The B-N pair (B(C)–N(C)) in β-SiC (3C polytype, charge +1, spin 1/2, about Cs symmetry, nucleus: C with 4 Si at 1.89 to 1.90 Å, 3.07 Å from the atom with the most spin, mean of 2 alike) was studied in HSE06, where its principal ¹³C hyperfine value (smallest in size) equals 8.65 MHz, its principal ¹³C hyperfine value (middle in size) equals 8.73 MHz, its principal ¹³C hyperfine value (largest in size) equals 35.8 MHz and its core-polarization part of the isotropic ¹³C hyperfine coupling equals -9.96 MHz.
Within HSE06, Hf on C's site in C (Fd-3m) (charge +1, spin 1/2, about Cs symmetry, nucleus: C with 4 C at 1.49 to 1.58 Å and 1 Hf at 2.54 Å, 1.49 Å from the atom with the most spin, mean of 2 alike) is found to have a principal ¹³C hyperfine value (smallest in size) of -0.98 MHz, a principal ¹³C hyperfine value (middle in size) of -9.40 MHz, a principal ¹³C hyperfine value (largest in size) of -10.6 MHz and a core-polarization part of the isotropic ¹³C hyperfine coupling of -1.55 MHz.